DFT results

amorphous InGaZnO_x (In/Ga/Zn molar ratio 5/1/6), O atom (neighbours Zn at 1.91 Å (which has 3 O), Ga at 2.00 Å (5 O), In at 2.20 Å (7 O), In at 2.55 Å (5 O); 2.71 Å from the defect) at an O vacancy with one H 2.5 Å away (charge -1; as H on metal; the missing O was bonded to 3 In; the metals nearest to the vacant site are In at 1.9 Å, In at 2.2 Å, In at 2.4 Å, In at 2.5 Å and Ga at 3.6 Å); HSE06 on r²SCAN geometries (remark: such values missed their lab check; a learned potential made the glass; it may ionize in a larger cell; metals trap two of the electrons, and in HSE06 such forms are almost never as stable as charge +1; includes a lasting rearrangement of the glass); ¹⁷O quadrupolar coupling constant C_Q: -2.13 MHz; η (EFG): 0.37
non-crystalline In-Ga oxide of metal composition In:Ga = 1:1, O vacancy holding one H (charge 0; as H on metal; the missing O was bonded to 3 In and 1 Ga; nearest metals Ga at 1.7 Å, In at 2.2 Å, In at 2.7 Å, In at 2.8 Å and Ga at 3.5 Å); r2SCAN (remark: not checked against measurements; a learned potential made the glass; this form is never the stable one in HSE06); square root of the second central moment of the full EPR spectrum due to In, Ga and H hyperfine interactions: 114.3 mT; standard deviation σ of the entire In, Ga and H hyperfine pattern in ESR after removing the nucleus with the largest contribution: 74.0 mT; participation ratio (PR) of the spin density as a fraction of a roughly 180-atom cell: 0.037
BPSG with an atomic ratio B:P:Si = 3:2:14 (modeled as Si<sub>28</sub>B<sub>6</sub>P<sub>4</sub>O<sub>75</sub>), reaction P-O + HBr → P-Br + H-O of one molecule with one P-O bond, d(P–O) = 1.58 Å, site selected for a low-lying TS and product, P attacked (4 O neighbours), O leaving (1 P + 1 Si, at 137° to the bond); rev-vdW-DF2 on r²SCAN+rVV10 geometries (remark: the same calculation in r2SCAN+rVV10 missed its lab check on reaction energies; the glass is a bond-switching model); reaction energy ΔE referenced to the isolated molecule and the bare glass, negative if favorable: 0.00 eV
amorphous In-Ga-Zn oxide (In:Ga:Zn = 4:1:1), O atom (bonded to 1 In and 2 Zn; 3.16 Å from the defect) at an O vacancy holding one H (charge +1; as H on metal; the missing O was bonded to 2 In, 1 Ga and 1 Zn; nearest metals Ga at 1.9 Å, In at 2.3 Å, Zn at 2.5 Å, In at 2.7 Å and In at 3.9 Å); HSE06 on r²SCAN geometries (remark: such values missed their lab check; a learned potential made the glass); ¹⁷O quadrupolar coupling constant C_Q: 4.88 MHz
sinoite (disilicon dinitride oxide), defect pair of a substitutional boron impurity at the silicon site and a substitutional fluorine impurity at the oxygen site, -1 charge state, S = 1/2, symmetry close to C1; r²SCAN on HSE06 geometries (remark: this charge is never the stable one); total spin population on the B atoms: 0.02 electrons; total spin population on the F atoms: 0.12 electrons; total spin population on the N atoms: 0.22 electrons; total spin population on the O atoms: 0.04 electrons; total spin population on the Si atoms: 0.60 electrons
the reaction AlH3(N(CH3)3)* → AlH3* + N(CH3)3* on Al-terminated RuAl(100) precovered with 2.5 (EtCp) per nm², 1.61 nm² cell; rev-vdW-DF2 (remark: this method missed its lab check on clean surfaces' barriers; the barrier may be too high, as the path starts above the reactants' lowest state; the layer rearranges into a higher form than its reference, and a lower one may exist; the search may have missed a lower arrangement of the layer; any barrier to entering the layer is left out; only an estimate, as no saddle converged); transition-state level on the energy profile, with the gas-phase reactant as zero: -0.86 eV
clean ZrN(100) surface after uptake of 2.4 Br atoms/nm², cell area 0.84 nm²; rev-vdW-DF2//r²SCAN+rVV10; electronic work function: 4.86 eV; work function shift with respect to the unmodified surface: 2.14 eV
ZnTe (space group F-43m) doped with 2.8×10²⁰ cm⁻³ In occupying 1.56% of the Zn sublattice, neutral dopants in a periodic supercell, lattice constants fixed at the undoped r2SCAN+rVV10 values, without SOC; TASK on r²SCAN geometries (remark: not checked against measurements); calculated band gap E<sub>g</sub> of the undoped host: 2.624 eV; calculated bandgap from the top of the filled bands to the bottom of the empty bands in the doped cell, on the sampled k-mesh: 0.368 eV
non-crystalline In-Zn oxide of metal composition In:Zn = 5:1, O atom (neighbours In at 2.12 Å (which has 5 O), In at 2.18 Å (5 O), In at 2.18 Å (6 O), In at 2.24 Å (6 O)), sample 5, generated by quenching, no defect introduced, smeared by 1 eV, energy axis anchored to the peak position measured for ZnO; LAK with a full core hole on r²SCAN geometries (remark: such values missed their lab check; a learned potential made the glass); oxygen K-edge XAS onset (0.25 Mb cross-section threshold): 531.45 eV; spectral centroid E<sub>c</sub> of the oxygen K-edge absorption in the range 528 to 548 eV: 538.44 eV; oxygen K-edge absorption peak energy (1st of 2 peaks): 533.3 eV; position of the 2nd of 2 oxygen K-edge absorption peaks: 540.4 eV
non-crystalline Ga-Zn oxide of metal composition Ga:Zn = 1:5, O atom (neighbours Zn at 1.95 Å (which has 3 O), Zn at 1.97 Å (4 O), Zn at 2.05 Å (4 O), Zn at 2.10 Å (4 O); 2.95 Å from the defect) at an O vacancy holding one H (charge +1; as H on metal; the missing O was bonded to 2 Ga and 1 Zn; nearest metals Ga at 1.9 Å, Ga at 2.0 Å, Zn at 2.6 Å, Zn at 3.0 Å and Zn at 3.4 Å); HSE06 on r²SCAN geometries (remark: such values missed their lab check; a learned potential made the glass); ¹⁷O quadrupolar coupling constant C_Q: -3.03 MHz; η (EFG): 0.72
one H2 molecule on free-standing graphene with a divacancy whose 4 rim atoms each carry one H; HSE06-D3(BJ) on r²SCAN+rVV10 geometries (remark: r2SCAN+rVV10 missed its lab check on the few such cases measured); physical adsorption energy (negative = energetically favorable): -0.075 eV
hydroxylated monoclinic HfO<sub>2</sub>(001) surface with a bridging OH density of 7.6 nm⁻², reaction O-H* + Ta(NMe2)5 → O-Ta(NMe2)4* + HNMe2 (first ligand exchange), surface supercell of 1.06 nm²; RPBE//r²SCAN+rVV10 (remark: not checked against measurements); adsorption energy prior to reaction, negative for binding: 1.00 eV; E(separated products) − E(separated reactants): 1.31 eV; overall reaction energy at the best site found, separated reactants to separated products: 1.63 eV; reaction energy from separated reactants to adsorbed products, before desorption: 2.61 eV; product desorption energy: -1.30 eV
rutile (titania), defect pair of a substitutional aluminum impurity at the titanium site and an interstitial hydrogen atom, charge +1, spin 1/2, about C1 symmetry, nucleus: H with 1 O at 0.98 Å, part of the defect, 2.89 Å from the atom with the most spin; r²SCAN on HSE06 geometries; ¹H Fermi contact coupling: 0.31 MHz; ¹H anisotropic hyperfine constant b (A∥ = a + 2b): 2.38 MHz; spin-up minus spin-down electron count in the atom's Voronoi cell: 0.000 electrons
Y-doped GaN (P63mc, 1.39% of Ga sites substituted, 6.1×10²⁰ cm⁻³), regularly spaced neutral dopants, constrained to the pristine r2SCAN cell, no SO coupling; TASK on r²SCAN geometries (remark: not checked against measurements); M<sub>rms</sub>·V<sub>cell</sub> for dopant scattering of electrons (q = 0.40 Å⁻¹, states 0.65 eV from E<sub>c</sub>): 28 eV Å³
boron nitride in F-43m, N recoil, PKA coordinated by 4 B, 184-atom supercell, 0 K, recoil about 3° off [110] and 33° from the direction to a bonded neighbor, impact parameter 0.1 Å with the N atom 2.5 Å ahead, single trajectory, PKA energy 29.7 eV; r²SCAN molecular dynamics; kinetic energy of the primary knock-on atom at 2.78 fs: 23.17 eV; kinetic energy of the primary knock-on atom at 3.93 fs: 17.77 eV; kinetic energy of the primary knock-on atom at 5.16 fs: 13.59 eV; kinetic energy of the primary knock-on atom at 8.14 fs: 9.07 eV; kinetic energy of the primary knock-on atom at 11.86 fs: 3.73 eV; kinetic energy of the primary knock-on atom at 17.09 fs: 1.13 eV
Sc-doped tetragonal (P42/nmc) Hf<sub>0.25</sub>Zr<sub>0.75</sub>O<sub>2</sub> with Sc on 12.5% of cation sites and compensating vacancies on 3.12% of O sites, zero stress, one Zr<sub>21</sub>Hf<sub>7</sub>Sc<sub>4</sub>O<sub>62</sub> special quasirandom structure (SQS); r²SCAN+rVV10 (remark: not checked against measurements); min(a<sub>pc</sub>, b<sub>pc</sub>, c<sub>pc</sub>): 5.066 angstrom; pseudocubic lattice parameter b<sub>pc</sub>, with a<sub>pc</sub> ≤ b<sub>pc</sub> ≤ c<sub>pc</sub>: 5.069 angstrom; maximum pseudocubic lattice parameter: 5.134 angstrom